DFT results

formula; symmetry; functional; result
Al3Mo; C2/m; r2SCAN; "nearest-neighbour bond length d(Mo–Al) 2.56 Å; nearest-neighbour spacing d(Al–Al) 2.64 Å"
CoSeO3·H2O; P21/c; r2SCAN+U+rVV10; "nearest-neighbour bond length d(H–O) 0.98 Å; nearest-neighbour bond length d(Se–O) 1.67 Å; nearest-neighbour bond length d(Co–O) 2.04 Å"